{"compound": "IrPt", "space_group": "R-3m", "method": "RPA@r2SCAN", "remark": "doubtful: it includes the strain energy of another functional's geometry", "total-energy difference E − E_I41/amd [meV/atom]": 23.77}
{"compound": "SiO2", "space_group": "P6222", "method": "DFT-r2SCAN", "total-energy difference E − E_I41/amd [meV/atom]": -25.89}